## tin diselenide (SnSe2) in R-3m
HSE06+D3 results
GH: 14.53 GPa
VRH-averaged elastic modulus E: 36.49 GPa
elastic constant C11: 106.9 GPa
elastic constant C12: 26.21 GPa
elastic constant C13: 6.40 GPa
elastic constant C33: 17.03 GPa

## barium niobium oxide BaNb4O6 in P4/mmm
WC results
cell volume per atom: 13 Å3/atom